Cs3Cl2Br (Immm), -3.6% uniaxial strain along [100]; PBE (remark: doubtful); hole mass (harmonic mean over directions) 1.964 m_e
Mo4Se7Te (Cm), +2% uniaxial strain along [001]; GFN1-xTB (tight binding); hole mass (harmonic mean over directions) 2.310 m_e
Ag2PbO2 (C2/c), +3% biaxial strain in the (001) plane, other dimensions held; vdW-DF-cx (remark: doubtful); hole mass (harmonic mean over directions) 1.120 m_e
Ga2AlP3 (P63mc); PBEsol; hole mass (harmonic mean over directions) 0.296 m_e
mercury(I) bromide (I4/mmm); r2SCAN; hole mass (harmonic mean over directions) 0.721 m_e
AlIn2N3 (R3); LDA; hole mass (harmonic mean over directions) 0.306 m_e
Cr2NaKSe4 (C2/m), spins ferromagnetic; vdW-DF-cx (remark: doubtful); hole mass (harmonic mean over directions) 2.473 m_e
Ge3Si3N8 (Pm), +1.5% biaxial strain in the (001) plane; LDA; hole mass (harmonic mean over directions) 1.099 m_e
AlIn2GaAs4 (P-42m), -0.8% uniaxial strain along [001]; PBEsol (remark: doubtful: the gap is so narrow that the bands may be inverted); hole mass (harmonic mean over directions) 0.055 m_e
BaSrTi2O6 (I4mm); LDA (remark: doubtful); hole mass (harmonic mean over directions) 1.088 m_e
GaAl2InO6 (R3), +3% biaxial strain in the (0001) plane, other dimensions held; PBE+D3 (remark: doubtful); hole mass (harmonic mean over directions) 1.820 m_e
InSc3N4 (R-3m); PBEsol; hole mass (harmonic mean over directions) 0.393 m_e
calcium titanium oxide (Pm-3m), on the lattice of PbTiO3; r2SCAN (remark: doubtful); hole mass (harmonic mean over directions) 1.216 m_e
ScAlO3 (R32), +2% uniaxial strain along [0001]; vdW-DF (remark: doubtful); hole mass (harmonic mean over directions) 1.764 m_e
HfZr3O8 (Pmm2); revPBE (remark: doubtful); hole mass (harmonic mean over directions) 1.221 m_e
AlPSe4 (I222); PBE+D3(BJ); hole mass (harmonic mean over directions) 1.161 m_e
VLi7O6 (R3); PBE; hole mass (harmonic mean over directions) 1.089 m_e
InAlO3 (P63/mmc), -1% biaxial strain in the (10-10) plane; r2SCAN (remark: doubtful); hole mass (harmonic mean over directions) 1.440 m_e
zabuyelite (lithium carbonate) (C2/c); PBE+D4 (remark: doubtful); hole mass (harmonic mean over directions) 5.862 m_e
Zn7HgSeTe7 (Pm); PBE; hole mass (harmonic mean over directions) 0.179 m_e
Sn3Ge3N8 (P-6); PBE (remark: doubtful); hole mass (harmonic mean over directions) 2.484 m_e
calcite-type cadmium carbonate; PBEsol; hole mass (harmonic mean over directions) 1.643 m_e
LaScS3 (Pnma), -2.25% biaxial strain in the (010) plane; PBEsol; hole mass (harmonic mean over directions) 0.481 m_e; energy relative to the unstrained cell 10.63 meV/atom; mean in-plane stress, positive in tension -3.424 GPa
BaSnP2O8 (C2/m); r2SCAN (remark: doubtful); hole mass (harmonic mean over directions) 2.334 m_e